Calculated properties

charge-compensated Nd-doped tetragonal ZrO2 (P42/nmc) with Nd on 12.5% of cation sites and vacancies on 3.12% of O sites, fully relaxed, single Zr28Nd4O62 SQS
functional: r²SCAN+rVV10
Z*(Nd), mean: 4.17 e
Z*(Zr), mean: 5.40 e
Z*(O), mean: -2.71 e

tetragonal (P42/nmc) ZrO2 with Nd on 6.25% of the cation sites and compensating vacancies on 1.56% of the O sites, stress-free, one quasi-random Zr30Nd2O63 cell
functional: r²SCAN+rVV10
remark: the cell is held, and may deform if free
Z*(Nd), mean: 4.14 e
Z*(Zr), mean: 5.43 e
Z*(O), mean: -2.71 e